DFT results

diffusion of the interstitial H along the (101) twin boundary in C54 TiSi2, with a the shortest axis and c the longest
functional: DFT-PBEsol
remark: not checked against measurements
segregation energy relative to the same defect in bulk TiSi<sub>2</sub> (negative = favourable): 0.05 eV